ωB97M-V/C-PCM//B3LYP-D4 gives the aqueous oxidation of the Si-Si bond of SiF-Si under the dimer of a nine-atom cage cut from Si(100) and capped with H (a cluster model of silicon) by peracetic acid (stepwise oxidative pathway, 1 M etchant, 3 added explicit waters) (remark: this method missed its lab check) a Gibbs energy of the reactant complex relative to the separated reactants (25 °C) of 30.1 kJ/mol, a Gibbs energy of the first transition state relative to the separated reactants (Si-O forms and H transfer, 25 °C) of 76.1 kJ/mol, a Gibbs energy of the intermediate relative to the separated reactants (adduct, 25 °C) of 75.3 kJ/mol, a Gibbs energy of the second transition state relative to the separated reactants (Si-O forms, Si-Si breaks, O-O breaks and H transfer, 25 °C) of 90.0 kJ/mol and a Gibbs energy of the product complex relative to the separated reactants (25 °C) of -484.0 kJ/mol.

optB88-vdW//r2SCAN+rVV10 predicts that the reaction HfCl4 → HfCl3* + Cl* at a full inhibitor layer of CF3COOH (bound by CF3COOH → C2O2F3* + ½ H2; 6.1 per nm²) on bare Cu(111) (1.48 nm² cell) (remark: not checked against measurements; the inhibitors move aside, over an unknown barrier; the top may be a constrained point on the way into the layer) has a transition-state energy (relative to the separated reactants) of 1.54 eV, an activation barrier (from the adsorbed state) of 2.03 eV and a shift of the transition-state energy by the inhibitor (inhibited less uninhibited surface, each at its best site) of 2.25 eV.

PBEsol on HSE06 geometries gives the N(Si)-O(i) associate in elemental silicon (charge 0, spin 1/2, about C1 symmetry, nucleus: Si with 4 Si at 2.35 to 2.36 Å, 3.73 Å from the atom with the most spin) a net spin on the atom (in its Voronoi cell) of 0.034 electrons.

PBEsol on HSE06 geometries gives the model's only O atom bonded to two Zn and one Hf in the amorphous In3GaZn2O8 in a stack of amorphous In3GaZn2O8 with an amorphous HfO2 overlayer (remark: atoms' shifts narrowly missed their lab check; one small model of the interface) an initial-state O 1s binding-energy shift (relative to the mean line inside the amorphous In3GaZn2O8) of -0.13 eV.